Task: estimate the r2SCAN molecular dynamics result for the recoil ejection of C from the surface of bare 4H-SiC(11-20) (17.77 eV primary knock-on atom C, 1.56 Å deeper than the outermost atom, 4 C–Si bonds to the slab, directed along the normal toward vacuum, 1.07 nm² cell, 0 K, one simulation).
Answer: upward displacement of the C atom at 37.7 fs 3.56 Å, upward displacement of the C atom at 45.92 fs 4.02 Å, upward displacement of the C atom at 58.26 fs 4.54 Å and upward displacement of the C atom at 72.76 fs 5.03 Å